When MoO2I* → MoO2* + I* on the Si-terminated tetragonal MoSi2(112) surface is calculated with rev-vdW-DF2 (remark: the surface itself rearranges), the Mo-I bond length in the transition state (breaking bond) is 3.29 Å, the absolute value of the transition-state imaginary frequency, frozen slab is 21 cm^-1, the net adsorbate charge at the transition state from Bader analysis is -1.84 e and the ZPE correction to the forward barrier is -0.01 eV.
When the splitting of surface-bound MoNI into surface-bound MoN and one iodine adatom on the (001) face of beta-Mo2N terminated by molybdenum and nitrogen is calculated with rev-vdW-DF2, the Mo-I bond length in the transition state (breaking bond) is 3.54 Å, the absolute value of the transition-state imaginary frequency, frozen slab is 27 cm^-1, the net adsorbate charge at the transition state from Bader analysis is -0.82 e and the ZPE correction to the forward barrier is -0.01 eV.
We ran rev-vdW-DF2 on MoOI3* dissociation to MoOI2* + I* at the (110) surface of molybdenum (remark: the barrier may be too low, as DFT didn't follow the whole path) and found that its Mo-I bond length in the transition state (breaking bond) is 3.12 Å, its absolute value of the transition-state imaginary frequency, frozen slab is 32 cm^-1, its net adsorbate charge at the transition state from Bader analysis is -1.76 e and its ZPE correction to the forward barrier is 0.00 eV.